First-principles data

gaseous GeI⁻, triplet, anion of: iodogermylidyne radical; ωB97M-V//ωB97X-D3(BJ) (remark: the singlet is spin-contaminated, so the true gap is probably about twice this); E_el(S = 0) − E_el(S = 1) 0.23 eV
gas-phase reaction Zr(OEt)4 + NH3 → Zr(NH2)(OEt)3 + EtOH; PBE0-D3(BJ) (remark: not checked against measurements); reaction enthalpy at 298 K 77.7 kJ mol⁻¹; reaction entropy change at 298 K, 1 bar 42 J/(mol K)
clean Mo(110), N atom (bonded to H and 2 C, and to Mo of the surface) of intact adsorbed HNMe2, adsorption density 0.89 nm⁻²; PBEsol ΔSCF on r2SCAN+rVV10 geometries (remark: its lab check passed, but had no case like this); N 1s core-electron binding energy (CEBE) from E_F on a scale anchored to one measured line 400.10 eV
gas-phase dissociative ionization e⁻ + Sc(vinyl)Cl2 → Sc(vinyl)Cl⁺ + Cl + 2 e⁻; ωB97M-V//ωB97X-D3(BJ) (remark: not checked against measurements); thermodynamic threshold energy at 0 K 11.58 eV
H-covered Si(001)-2×1, strained by +3.0% in its plane, reaction H* + H* → H2(g) (recombinative desorption; both atoms leave one Si atom) with both atoms from the first of two neighbouring top atoms that aren't dimerised (SiH-H and SiH-H), 2.51 nm² cell; RPBE//r2SCAN+rVV10 (remark: not checked against measurements; includes a rearrangement after desorption); product desorption energy -0.34 eV
Hf0.5Zr0.5O2 with the monoclinic P21/c structure, Zn acceptors on 3.12% of the cation sublattice, O-site vacancies (1.56%) providing charge compensation, polar-phase (001) in-plane lattice, ε_∥ = -2%, this phase in its lowest-energy epitaxial orientation, single quasirandom Zr16Hf15ZnO63 supercell; r2SCAN+rVV10; average effective coordination number of Zn 5.4; mean bond distance of Zn to its bonded neighbours 2.099 Å; average effective coordination number of Hf 6.6; mean bond distance of Hf to its bonded neighbours 2.106 Å; average effective coordination number of Zr 6.5; mean bond distance of Zr to its bonded neighbours 2.118 Å
the (33-61)[1-100] symmetric tilt grain boundary in hcp Ru; PBEsol + Landauer transport (remark: the same calculation in r2SCAN missed its lab check); ASR (area-specific resistance) 0.339 fΩ m²; average electron reflection coefficient 33.5 %; area-normalized Landauer conductance 0.9892 ×10¹⁵ S/m²
the gas-phase dissociative ionization e⁻ + TaMe5 → TaMe4⁺ + CH3 + 2 e⁻; r2SCAN-D4//ωB97X-D3(BJ) (remark: not checked against measurements); thermodynamic threshold energy at 0 K 7.77 eV